formula; space group; system; theory; remark; softest optical mode frequency at q = 0 (negative if unstable) [cm-1]
GaIn₃N₃As; No. 156; +1% biaxial strain in the (11-20) plane; SevenNet-0 (machine-learned potential); doubtful: it relaxed to a cell whose proportions differ from the given one's by over 8%; 31.44
NiNbSi; No. 216; -; DFT-r2SCAN; -; 257.1
SnCuO₂; No. 129; -; MACE-MPA-0 (machine-learned potential); -; 32.84
Ga₂TeSe; No. 160; -; DFT (LDA); -; 50.62
B2 GaCo; No. 221; -1.5% biaxial strain in the (001) plane; PET-MAD-S 1.6 (machine-learned potential); -; 248.0
HfTiCN; No. 8; -; PET-MAD-S 1.6 (machine-learned potential); -; 137.6
ferroelectric TaLiO₃; No. 161; -; DFT-PBE; -; 136.9
TiO2; P3221; +1.6% biaxial strain in the (0001) plane, other dimensions held; Buckingham (force field); -; 79.03
HfSi; Pnma; on the lattice of TiSi; DFT-PBE; -; 131.5
CuCoSi₂; No. 31; -; PET-OMat-S (machine-learned potential); doubtful: it relaxed to a cell whose proportions differ from the given one's by over 8%; 132.1
wurtzite SiGe; P63mc; +2% biaxial strain in the (0001) plane; DFT-PBEsol; -; 57.09
MgSnGe₂N₄; No. 8; -; MACE-MPA-0+D3(BJ) (machine-learned potential); -; -110.0
Fe₂YLaO₆; No. 123; -; PET-OMat-S (machine-learned potential); -; -253.8
In₄Te₂SeS; No. 156; -; PET-OMat-S+D3(BJ) (machine-learned potential); -; 17.34
SnMgN₂; No. 160; -; PET-MAD-S 1.6 (machine-learned potential); -; 135.5
BP₂N; No. 25; -; DFT-PBE; -; 137.1